Calculated properties

| compound | symmetry | method | result |
|---|---|---|---|
| B4 Rh8 Zn5 | Cmmm, orthorhombic | r²SCAN | elastic constant (C44) 94.2 GPa; elastic constant (C55) 83.6 GPa; elastic constant (C66) 61.0 GPa |
| Mg1 Mn1 O7 P2 | P-1, triclinic | r2SCAN+U | elastic constant (C45) -16.0 GPa; elastic constant (C46) 3.1 GPa; elastic constant (C56) -1.2 GPa |
| Ba1 Mg6 Zn4 | P-6m2, hexagonal | r²SCAN | elastic constant (C11) 80.9 GPa; elastic constant (C12) 27.9 GPa; elastic constant (C13) 20.8 GPa; elastic constant (C33) 91.5 GPa; elastic constant (C44) 33.7 GPa |
| La1 Mn1 Ni4 | Cmmm, orthorhombic | r²SCAN | elastic constant (C11) 193 GPa; elastic constant (C12) 95.9 GPa; elastic constant (C13) 93.1 GPa; elastic constant (C22) 192 GPa; elastic constant (C23) 78.5 GPa; elastic constant (C33) 233 GPa |
| Al1 Gd3 Ni1 S7 | P63, hexagonal | r²SCAN | elastic constant (C11) 113 GPa; elastic constant (C12) 34.5 GPa; elastic constant (C13) 48.5 GPa; elastic constant (C33) 107 GPa; elastic constant (C44) 39.5 GPa |
| Sc4Ru3Ir | I4/mmm | r²SCAN | elastic constant (C11) 244 GPa; elastic constant (C12) 136 GPa; elastic constant (C13) 98.6 GPa; elastic constant (C33) 278 GPa; elastic constant (C44) 54.1 GPa; elastic constant (C66) 92.8 GPa |
| B6 O16 Si2 Sr3 | P-1, triclinic | r²SCAN | elastic constant (C45) -14.9 GPa; elastic constant (C46) 7.1 GPa; elastic constant (C56) 4.4 GPa |
| Pd8Ge2Se | C2/m | r²SCAN | elastic constant (C44) 56.5 GPa; elastic constant (C55) 25.0 GPa; elastic constant (C66) 47.0 GPa; elastic constant (C15) -11.0 GPa; elastic constant (C25) 7.9 GPa; elastic constant (C35) 0.4 GPa |